First-principles data

Within transition-state theory on rev-vdW-DF2//r2SCAN+rVV10, the reaction [O]* + Mo(CO)6 → [O]Mo(CO)5* + CO at a full inhibitor layer of CF3COOH (bound by CF3COOH → C2OF3* + O* + ½ H2; 3.4 per nm²), less one molecule per cell, on clean W(110) (1.48 nm² cell, gas at 10 Pa) (remark: not checked against measurements; an upper limit; with estimated vibrations) is found to have a log10 of the net rate per site in s⁻¹ at 150 °C, ignoring competing reactions of 2.3, a log10 of the net rate per site in s⁻¹ at 250 °C, ignoring competing reactions of 2.3 and a log10 of the net rate per site in s⁻¹ at 350 °C, ignoring competing reactions of 2.3. The reaction [C4H12NSi]* + Ru(PhEt)(Et-chd) → [C4H12NSi]Ru(PhEt)* + Et-chd (Ru(PhEt)(Et-chd) = (1-ethyl-1,4-cyclohexadiene)(ethylbenzene)ruthenium) at a full inhibitor layer of bis(dimethylamino)dimethylsilane (bound by SiMe2(NMe2)2 + H* → SiC4H12N* + C2H7N; 2.1 per nm²) on amorphous SiO2 with 4.1 OH per nm² (1.45 nm² cell, gas at 10 Pa) was studied in transition-state theory on r2SCAN+rVV10 (remark: not checked against measurements; a spectator ligand has slipped on or left its metal; from a constrained structure, not a true saddle; one patch of a glass that a learned potential made; the separated products may be too high; the slab has a lower form; the true top may be higher; with estimated vibrations), where its log10 of the net rate per site in s⁻¹ at 150 °C, ignoring competing reactions equals -35.1, its log10 of the net rate per site in s⁻¹ at 250 °C, ignoring competing reactions equals -28.8 and its log10 of the net rate per site in s⁻¹ at 350 °C, ignoring competing reactions equals -24.6. Within transition-state theory on optB88-vdW//r2SCAN+rVV10, the reaction HfCp2Me2 → Hf(C5H5)2Me* + Me* (HfCp2Me2 = bis(cyclopentadienyl)dimethylhafnium) on bare TiN(100) surface (1.16 nm² cell, gas at 10 Pa) (remark: r2SCAN+rVV10 missed its lab check on sticking probabilities; the product can fall back, so it assumes a further step that takes 1 s) is found to have a log10 of the net rate per site in s⁻¹ at 150 °C, ignoring competing reactions of -10.5, a log10 of the net rate per site in s⁻¹ at 250 °C, ignoring competing reactions of -11.0, a log10 of the net rate per site in s⁻¹ at 350 °C, ignoring competing reactions of -11.4 and a log10 of the net rate per site in s⁻¹ at 450 °C, ignoring competing reactions of -11.6. The reaction [C2F3O2]* + Ru(tmm)(CO)3 → [C2F3O2]Ru(tmm)(CO)2* + CO (Ru(tmm)(CO)3 = tricarbonyl(trimethylenemethane)ruthenium) at a full inhibitor layer of CF3COOH (bound by CF3COOH → C2O2F3* + ½ H2; 6.1 per nm²), less one molecule per cell, on clean Cu(111) (1.48 nm² cell, gas at 10 Pa) was studied in transition-state theory on optB88-vdW//r2SCAN+rVV10 (remark: not checked against measurements; no saddle was found; the products lie above the transition state; with estimated vibrations), where its log10 of the net rate per site in s⁻¹ at 150 °C, ignoring competing reactions equals -19.1, its log10 of the net rate per site in s⁻¹ at 250 °C, ignoring competing reactions equals -15.5 and its log10 of the net rate per site in s⁻¹ at 350 °C, ignoring competing reactions equals -13.1. The reaction N-H* + HfCp2Me2 → N-Hf(C5H5)2Me* + CH4 (HfCp2Me2 = bis(cyclopentadienyl)dimethylhafnium) at a full inhibitor layer of butanal (bound by butanal → C4H8O*; 0.9 per nm²) on amorphous Si₃N₄ with 4.3×10¹⁴ cm⁻² NH₂ and 4.3×10¹⁴ cm⁻² NH (1.16 nm² cell, gas at 10 Pa) was studied in transition-state theory on r2SCAN+rVV10 (remark: not checked against measurements; its edge-sharing tetrahedra may be unusually reactive; one patch of a glass that a learned potential made; the slab has a lower form; with estimated vibrations), where its log10 of the net rate per site in s⁻¹ at 150 °C, ignoring competing reactions equals -3.8, its log10 of the net rate per site in s⁻¹ at 250 °C, ignoring competing reactions equals -3.7 and its log10 of the net rate per site in s⁻¹ at 350 °C, ignoring competing reactions equals -3.6. The reaction O-H* + Hf(MeCp)2Me2 → O-Hf(MeCp)Me2* + MeCpH (Hf(MeCp)2Me2 = dimethylbis(methylcyclopentadienyl)hafnium) on amorphous HfO₂ surface with an OH density of 6.7 nm⁻² (1.19 nm² cell, gas at 10 Pa) was studied in transition-state theory on r2SCAN+rVV10 (remark: this method missed its lab check on sticking probabilities; a lower path may exist; crowded by its periodic images; one patch of a glass that a learned potential made; with estimated vibrations), where its log10 of the net rate per site in s⁻¹ at 150 °C, ignoring competing reactions equals -3.8, its log10 of the net rate per site in s⁻¹ at 250 °C, ignoring competing reactions equals -2.3, its log10 of the net rate per site in s⁻¹ at 350 °C, ignoring competing reactions equals -2.4 and its log10 of the net rate per site in s⁻¹ at 450 °C, ignoring competing reactions equals -2.4. The reaction AlMe3 → AlMe2* + Me* (AlMe3 = trimethylaluminium) at a full inhibitor layer of (dimethylamino)trimethylsilane (bound by SiMe3(NMe2) → SiC5H14N* + ½ H2; 1.9 per nm²), less one molecule per cell, on clean Ru(0001) (1.57 nm² cell, gas at 10 Pa) was studied in transition-state theory on r2SCAN+rVV10 (remark: not checked against measurements; from a constrained structure, not a true saddle; the product can fall back, so it assumes a further step that takes 1 s; with estimated vibrations), where its log10 of the net rate per site in s⁻¹ at 150 °C, ignoring competing reactions equals 3.9, its log10 of the net rate per site in s⁻¹ at 250 °C, ignoring competing reactions equals 3.2 and its log10 of the net rate per site in s⁻¹ at 350 °C, ignoring competing reactions equals 2.7. Within transition-state theory on HSE06-D3(BJ)//r2SCAN+rVV10, the reaction O-[C4H12NSi]* + Hf(NMe2)4 → O-Hf(NMe2)3* + [C4H12NSi]NMe2 (Hf(NMe2)4 = tetrakis(dimethylamido)hafnium) at a full inhibitor layer of bis(dimethylamino)dimethylsilane (bound by SiMe2(NMe2)2 + H* → SiC4H12N* + C2H7N; 1.4 per nm²) on Cu₂O(100) with 5.6×10¹⁴ cm⁻² bridging OH (copper native oxide model) (1.43 nm² cell, gas at 10 Pa) (remark: not checked against measurements; a higher saddle may lie on the way; an unconfirmed saddle; other bonds change too; with estimated vibrations) is found to have a log10 of the net rate per site in s⁻¹ at 150 °C, ignoring competing reactions of -17.5, a log10 of the net rate per site in s⁻¹ at 250 °C, ignoring competing reactions of -15.2 and a log10 of the net rate per site in s⁻¹ at 350 °C, ignoring competing reactions of -13.6. Within transition-state theory on rev-vdW-DF2//r2SCAN+rVV10, the reaction HfCl4 → HfCl3* + Cl* at a full inhibitor layer of acetylacetone (enol) (bound by Hacac + OH* → C5H7O2* + H2O; 2.8 per nm²) on w-CoO(0001) with a bridging OH density of 5.7 × 10¹⁴ cm⁻² (Co native oxide model) (1.40 nm² cell, gas at 10 Pa) (remark: not checked against measurements; an unconfirmed saddle; other bonds change too; the product can fall back, so it assumes a further step that takes 1 s; this method nearly closes the oxide's gap; with estimated vibrations) is found to have a log10 of the net rate per site in s⁻¹ at 150 °C, ignoring competing reactions of 4.0, a log10 of the net rate per site in s⁻¹ at 250 °C, ignoring competing reactions of 3.7 and a log10 of the net rate per site in s⁻¹ at 350 °C, ignoring competing reactions of 3.4. Within transition-state theory on optB88-vdW//r2SCAN+rVV10, the reaction O-H* + Mo(MeCp)(CO)2(NO) → O-Mo(CO)2(NO)* + MeCpH (Mo(MeCp)(CO)2(NO) = dicarbonyl(methylcyclopentadienyl)(nitrosyl)molybdenum) at a full inhibitor layer of aniline (bound by aniline + OH* → C6H6N* + H2O; 4.5 per nm²) on amorphous Al₂O₃ surface with an OH density of 7.2 nm⁻² (1.11 nm² cell, gas at 10 Pa) (remark: not checked against measurements; from a constrained structure, not a true saddle; one patch of a glass that a learned potential made; the final products' energy is unknown; the slab has a lower form; with estimated vibrations) is found to have a log10 of the net rate per site in s⁻¹ at 150 °C, ignoring competing reactions of -85.1, a log10 of the net rate per site in s⁻¹ at 250 °C, ignoring competing reactions of -69.2 and a log10 of the net rate per site in s⁻¹ at 350 °C, ignoring competing reactions of -58.5. Within transition-state theory on r2SCAN+rVV10, the reaction O-H* + HfCl4 → O-HfCl3* + HCl at a full inhibitor layer of butanethiol (bound by BuSH + OH* → C4H9S* + H2O; 3.0 per nm²), less one molecule per cell, on hydroxylated monoclinic ZrO₂ (1̄11) surface with a bridging OH density of 4.5 nm⁻² (1.33 nm² cell, gas at 10 Pa) (remark: not checked against measurements; from a constrained structure, not a true saddle; the products lie above the transition state; with estimated vibrations) is found to have a log10 of the net rate per site in s⁻¹ at 150 °C, ignoring competing reactions of -0.1, a log10 of the net rate per site in s⁻¹ at 250 °C, ignoring competing reactions of 2.9 and a log10 of the net rate per site in s⁻¹ at 350 °C, ignoring competing reactions of 4.0. Within transition-state theory on rev-vdW-DF2//r2SCAN+rVV10, the reaction O-H* + Ru(EtCp)(dmpd) → O-Ru(dmpd)* + EtCpH (Ru(EtCp)(dmpd) = (2,4-dimethylpentadienyl)(ethylcyclopentadienyl)ruthenium) on amorphous TiO2 with 4.1 OH per nm² (1.46 nm² cell, gas at 10 Pa) (remark: this method missed its lab check on sticking probabilities; one patch of a glass that a learned potential made; the product can fall back, so it assumes a further step that takes 1 s; with estimated vibrations) is found to have a log10 of the net rate per site in s⁻¹ at 150 °C, ignoring competing reactions of -10.4, a log10 of the net rate per site in s⁻¹ at 250 °C, ignoring competing reactions of -10.1, a log10 of the net rate per site in s⁻¹ at 350 °C, ignoring competing reactions of -8.5 and a log10 of the net rate per site in s⁻¹ at 450 °C, ignoring competing reactions of -7.3.